DFT results

As4CsH3O12 (P1, #1)
functional: r2SCAN meta-GGA
electrons per atom (filled shells, As 4p): 1.2
band centre from the valence band top (filled shells, As 4p): -5.27 eV
electrons per atom (filled shells, O 2p): 4.9
band centre from the valence band top (filled shells, O 2p): -2.53 eV

BaO4Pt2 (I41/a, #88)
functional: r2SCAN meta-GGA
electrons per atom (filled shells, Ba 5p): 5.9
band centre from the Fermi level (filled shells, Ba 5p): -11.60 eV
electrons per atom (filled shells, Pt 5d): 8.0
band centre from the Fermi level (filled shells, Pt 5d): -3.15 eV
electrons per atom (filled shells, O 2p): 5.0
band centre from the Fermi level (filled shells, O 2p): -4.00 eV

At3Ba (P21/m, #11)
functional: r²SCAN+rVV10
electrons per atom (filled shells, Ba 5p): 6.0
band centre from the Fermi level (filled shells, Ba 5p): -13.47 eV
electrons per atom (filled shells, At 6p): 5.5
band centre from the Fermi level (filled shells, At 6p): -2.36 eV

EuAu2Si2 (I4/mmm)
functional: r2SCAN meta-GGA
electrons per atom (filled shells, Eu 5d): 1.9
band centre from the Fermi level (filled shells, Eu 5d): -3.54 eV
electrons per atom (filled shells, Eu 4f): 6.8
band centre from the Fermi level (filled shells, Eu 4f): -0.37 eV
electrons per atom (filled shells, Au 5d): 9.6
band centre from the Fermi level (filled shells, Au 5d): -5.43 eV